According to r2SCAN+SOC, trigonal WTiC in P-3m1 has a N(E) within ~0.2 eV of EF of 0.591 states/eV per atom.

At the r2SCAN meta-GGA level, Sc2In3Ga3N8 in P3m1 (remark: without LO-TO splitting) shows an ω_max(Γ) of 707 cm⁻¹.

According to PET-OMat-S (machine-learned potential), tetragonal BaMg2Au2 in I4/mmm has a formation energy per atom of -0.63 eV/atom.

According to PET-OMat-S (machine-learned potential), monoclinic HfZr5Al3N3 in Cm (at the lattice parameters of HfZr5Ga3N3) (remark: without LO-TO splitting) has an ω_max(Γ) of 519 cm⁻¹.

According to MACE-MPA-0 (machine-learned potential), rhombohedral LiLuC2O6 in R-3 has a formation energy per atom of -2.34 eV/atom.

At the GGA-PBEsol level, tetragonal Al5PAs4 in I-4m2 shows a frequency of the lowest Γ-point optical mode (negative values denote imaginary frequencies) of 72.11 cm⁻¹, a mean high-frequency relative permittivity of 9.253, an average lattice thermal conductivity at 300 K of 42.12 W/mK, a lattice contribution to the thermal conductivity normal to the c axis at 300 K of 47.73 W/mK, an isotropic average of the lattice thermal conductivity tensor at 300 K in the absence of isotopic disorder of 42.12 W/mK and an orientationally averaged refractive index in the long-wavelength limit of 3.042.

At the SevenNet-l3i5 (machine-learned potential) level, tetragonal MgZr2Au3 in P4/mmm (remark: without LO-TO splitting) shows an ω_max(Γ) of 230 cm⁻¹.

At the HSE06 hybrid DFT level, monoclinic Sr2ZnCd3Sn2Si2 in C2 shows a formation energy per atom of -0.26 eV/atom.

According to r2SCANh, trigonal ScInN2 in P3m1 (uniaxial strain ∥ [1-100]: -4.5%) has a computed lowest direct band-gap energy E_dir of 2.253 eV.

At the PET-MAD-S 1.6 (machine-learned potential) level, cubic La7In in Fm-3m (+4.5% [110] uniaxial strain, lateral dimensions fixed) shows an E_strained − E_unstrained of 8.471 meV/atom and an axial stress under uniaxial loading (tensile positive) of 1.736 GPa.

According to GGA-PBEsol, AgGa2Ge in P4/mmm has a frequency of the lowest Γ-point optical mode (negative values denote imaginary frequencies) of 27.44 cm⁻¹.

At the r2SCAN meta-GGA level, trigonal BaMgAg2V2O8 in P-3 (uniaxial strain ∥ [1-100]: +0.75%) (remark: without LO-TO splitting) shows an ω_max(Γ) of 878 cm⁻¹.

At the r2SCAN meta-GGA level, tetragonal Mg4ZnO5 in I4/mmm (at a pressure of 12 GPa) shows a lattice parameter a of 2.920 Å, a cell length c of 20.64 Å, a theoretical density of 4.577 g/cm^3, a mean nearest-neighbour distance of 2.052 Å, a shortest center-to-vertex distance in the Zn coordination polyhedron of 2.065 Å and a longest Zn bond length in the first coordination shell of 2.097 Å.

In the lab, Cd0.75Hg0.25Te (alloy, F-43m) shows an optical gap of 1.03 eV (film, electrodeposited, annealed at 300 C, optical absorption). At the AM05 level, rhombohedral Cd3HgTe4 in R3m (remark: doubtful: the gap is so narrow that the bands may be crossed or inverted) shows a computed band gap Eg of 0.11 eV.

According to WC, MgPd3Ni2 in P-3m1 (remark: doubtful: it includes the strain energy of another functional's geometry) has a formation energy per atom of -0.19 eV/atom.

According to HSE06 hybrid DFT, CaAgAsO4 in Cmcm has a frequency of the lowest Γ-point optical mode (negative values denote imaginary frequencies) of 40.66 cm⁻¹.

According to r2SCAN+SOC, Ta2V3 in Fmmm has a formation energy per atom of 0.04 eV/atom.

According to PBEsol+SOC, ErWO4 in Cmmm (remark: doubtful) has a largest on-site spin moment of 2.492 Bohr magnetons and a largest absolute orbital contribution to an atom's magnetic moment of 3.039 Bohr magnetons.

According to PBEsol+DMFT, rhombohedral BiFeO3 in R3c (-3% biaxial strain in the (0001) plane) has a largest lasting magnetic moment of any d shell in the paramagnetic regime of 4.662 Bohr magnetons and a largest instantaneous d-shell magnetic moment of 4.692 Bohr magnetons.

At the DFT-LDA level, LiSrP in P4/nmm shows a frequency of the lowest Γ-point optical mode (negative values denote imaginary frequencies) of 103.9 cm⁻¹.

According to HSE06 hybrid DFT, HgAt in F-43m has a N(E) within ~0.2 eV of EF of 0.607 states/eV per atom and an average band velocity magnitude at EF of 5.058 10⁵ m/s.

At the r2SCAN meta-GGA level, tetragonal Mo2RuAg in P4mm shows a volume per atom of 15.7 A^3/atom.

According to PET-OMat-S+D3(BJ) (machine-learned potential), orthorhombic InGaTe3 in Cmc21 has a formation energy per atom of -0.24 eV/atom.

At the r2SCAN+rVV10 level, orthorhombic ScCuSnS3 in Cmc21 shows a harmonic mean of the directional hole effective masses of 0.928 m₀.